NaO3Br (space group No. 198), (001) facet, 6.7 Å thin film; PBEsol; conduction band minimum below the vacuum level 2.42 eV
WS2, neutral W-on-S antisite in a sheet, 36-atom cell; PBE (remark: doubtful); conduction band minimum below the vacuum level 4.62 eV